At the r2SCAN+rVV10 level, neutral Al_As in rhombohedral ordered AlP0.5As0.5 (R3m) (+1.2% equibiaxial strain in (0001) ∥ cubic {111}, supercell size: 28 atoms, pure elemental reservoirs) (remark: doubtful: it includes the strain energy of another functional's geometry) shows an E_form of 4.32 eV.
According to DFT-r2SCAN, neutral Sn_Si in cubic ordered Sn0.75Si0.25C (P-43m) (supercell size: 32 atoms, reference: pure elements) has an E_form of 1.73 eV.
According to PET-OMat-S (machine-learned potential), a neutral Rh vacancy in IrRhAl4 (I4/mmm) (24-atom cell, from the pure elements) has an E_form of 2.95 eV.
According to DFT-PBEsol, neutral v_Sc (site 4 of 4) in monoclinic Al2Sc4YN7 (Cm) (supercell size: 42 atoms, reference: pure elements) has an E_form of 9.24 eV.
At the DFT-PBE level, neutral Pb_Se in rock-salt lead selenide (32-atom host supercell, Pb-rich regime) (remark: doubtful) shows an E_form of 1.38 eV.
According to DFT (LDA), neutral Sn_i in trigonal PtSnS2Se2 (P3m1) (supercell size: 24 atoms, reference: pure elements) (remark: doubtful: it includes the strain energy of another functional's geometry) has an E_form of -0.05 eV.
According to DFT-PBE, neutral v_Mg (site 1 of 2) in triclinic Zn2MgO3 (P1) (supercell size: 24 atoms, reference: pure elements) has an E_form of 7.93 eV.
At the MACE-MPA-0+D3(BJ) (machine-learned potential) level, neutral S_Mo in trigonal ordered W0.5Mo0.5SSe (P3m1) (supercell size: 24 atoms, reference: pure elements) shows an E_form of 4.89 eV.
At the MACE-MPA-0 (machine-learned potential) level, a neutral Te interstitial in rock-salt PbTe (Fm-3m) (32-atom cell, Pb-rich) shows an E_form of 2.89 eV.
According to DFT-PBE, a neutral As vacancy in zinc-blende GaAs (F-43m) (54-atom cell, As-rich) has an E_form of 2.81 eV.
At the DFT-PBE level, neutral v_Li (site 1 of 2) in trigonal AgLi (P3m1) (36-atom host supercell, Ag-rich regime) shows an E_form of 0.52 eV.
According to DFT-PBE, neutral v_Ge in α-germanium telluride (R3m) (32-atom host supercell, Te-rich regime) has an E_form of 0.56 eV.
At the DFT-PBEsol level, neutral O_i in orthorhombic lithium disilicate (Li2Si2O5) (Ccc2) (supercell size: 36 atoms, reference: pure elements) shows an E_form of 1.48 eV.
According to DFT-PBEsol, neutral v_In (11-fold site) in hexagonal BiIn2 (P-6m2) (27-atom host supercell, Bi-rich regime) has an E_form of 0.51 eV.
At the DFT (LDA) level, neutral W_Mo (site 3 of 3) in trigonal ordered W0.25Mo0.75Se0.25Te1.75 (P3m1) (supercell size: 36 atoms, reference: pure elements) (remark: doubtful: it includes the strain energy of another functional's geometry) shows an E_form of 0.46 eV.
According to PET-OMat-S (machine-learned potential), neutral v_P (next to 3 Al and 1 In) in trigonal ordered In0.5Ga0.25Al0.25P (P3m1) (supercell size: 32 atoms, reference: pure elements) has an E_form of 3.35 eV.
At the PET-OMat-S (machine-learned potential) level, neutral v_Si (site 3 of 4) in monoclinic ordered Ge0.3Si0.7 (C2) (30-atom host supercell, Ge-rich regime) shows an E_form of 3.19 eV.
At the DFT-r2SCAN level, neutral v_Si (next to 1 Ge and 3 Sn) in trigonal ordered Si0.5Ge0.25Sn0.25 (P3m1) (supercell size: 36 atoms, reference: pure elements) shows an E_form of 1.36 eV.
According to DFT-PBEsol, neutral Se_Ga (next to 1 Al, 2 S and 1 Se) in a sheet of Ga5AlSe3S3 (supercell size: 36 atoms, reference: pure elements) has an E_form of 2.03 eV.
According to PET-OMAD-S (machine-learned potential), neutral v_Zr in trigonal zirconium ditelluride (ZrTe2) (P-3m1) (27-atom host supercell, Zr-rich regime) (remark: doubtful: it includes the strain energy of another functional's geometry) has an E_form of 4.17 eV.
According to DFT-PBEsol, neutral Cr_Si in a sheet of chromium silicon telluride (CrSiTe3) (supercell size: 30 atoms, reference: pure elements) has an E_form of 1.35 eV.
According to RPBE, neutral C_i in tetragonal tungsten disilicide (27-atom host supercell, W-rich regime) (remark: doubtful: it includes the strain energy of another functional's geometry) has an E_form of 5.11 eV.
According to DFT-r2SCAN, neutral v_Zr in tetragonal zirconium trialuminide (40-atom host supercell, Al-rich regime) has an E_form of 0.80 eV.
According to DFT (LDA), neutral S_Se (site 2 of 2) in a sheet of Mo3S4Se2 (supercell size: 27 atoms, reference: pure elements) (remark: doubtful: it includes the strain energy of another functional's geometry) has an E_form of -0.59 eV.